Calculated properties

Calculations on Cr$_3$O$_4$(OH)$_2$ (C2/m, no. 12) (double counting: following, kelvin: 600) with PBEsol+DMFT at 600 K yield a magnetic-ion character at the poorer band edge in DMFT, set to 0 if gapless or if a wide band determines the gap of 0.0 % and a DMFT average long-lived local moment per Cr atom of 2.6 Bohr magnetons. With r²SCAN, we obtain for Tl$_2$HgPdF$_6$ (Fm-3m, no. 225) an enthalpy of formation of -1.7 eV atom⁻¹. In the lab, KHg2 (Imma) shows a density of 7.95 g/cm³ (α, KHg2 type, orthorhombic). With r²SCAN, we obtain for KHg2 (Imma) a ρ of 7.68 g/cc, a cohesive energy (E$_{coh}$) of 0.89 eV atom⁻¹ and an electronic density of states at the Fermi level N(E$_F$) of 0.54 per eV per atom. Calculations on Ni$_4$Be$_2$BiTe (P4/nmm, no. 129) with r2SCAN+rVV10 yield a net magnetization of 0.0 Bohr magnetons per atom. Calculations on Au4SeS (P4mm) with r2SCAN+D4 yield a computed electronic band gap of 0.2 eV. Calculations on HfZrO$_4$ (P-4m2, no. 115) with r²SCAN yield an enthalpy of formation of -3.7 eV atom⁻¹. Calculations on CoMnFe$_2$O$_6$ (R3, no. 146) with r2SCAN+U yield a decomposition energy (negative if stable) of 16 meV per atom. Calculations on K$_2$Al$_2$Si$_3$O$_{10}$·2H$_2$O (Fdd2, no. 43) with DD-r2SCANH yield a minimum direct energy gap less the fundamental gap with the dielectric-dependent hybrid DD-r²SCANH of 0.00 eV. Calculations on HfOsSi (P-62m, no. 189) with LDA yield an enthalpy of formation of -0.6 eV atom⁻¹. With r²SCAN, we obtain for RbAgTe (P63/mmc) an atomic volume of 35 Å3/atom. Calculations on BiP$_6$F$_3$ (P-1, no. 2) with r2SCAN+rVV10 yield a bulk elastic modulus of 37 GPa. Calculations on VOBr (R-3, no. 148) with GGA-PBE yield an enthalpy of formation of -1.4 eV atom⁻¹.